Computed values

mTASK gives F6 Rh1 Zn1 (space group #148) a total magnetic moment per atom of 0.1 μB per atom.
r²SCAN+rVV10 gives Ag1 Co4 Cu1 (space group #38) a total magnetic moment per atom of 1.3 μB per atom.